Simulation summary

| crystal | system | method | result |
|---|---|---|---|
| transition state in the aqueous cleavage of the Ge-O bond of Ge(OH)3-OSiH3 (a cluster model of SiGe's oxide) by water | no further explicit waters, etchant at 1 mol/L, direct path with no adduct; at this point: Ge-O forms, Ge-O breaks and H transfer | B3LYP-D4/C-PCM | Ge-O distance (bond to the leaving group) 2.079 Å; magnitude of the imaginary frequency 1216 cm-1; Ge-O distance (forming bond) 1.915 Å; angle between the forming bond and the bond to the leaving group 69 degrees |
| second transition state in the aqueous cleavage of the Ge-O bond of Ge(GeH3)2(OH)-OGeH3 (a cluster model of germanium's native oxide) by OH⁻ | 3 further explicit waters, etchant at 1 mol/L, associative path; at this point: Ge-O breaks | B3LYP-D4/C-PCM | Ge-O distance (bond to the leaving group) 2.879 Å; magnitude of the imaginary frequency 64 cm-1 |
| fourth transition state in the aqueous cleavage of the Ge-O bond of GeF3-OSi(OH)3 (a cluster model of a silicate of Ge) by H2O2 (keeping its O-O bond) | 3 further explicit waters, etchant at 1 mol/L, associative path; at this point: Ge-O breaks | B3LYP-D4/C-PCM | Ge-O distance (bond to the leaving group) 2.761 Å; magnitude of the imaginary frequency 61 cm-1 |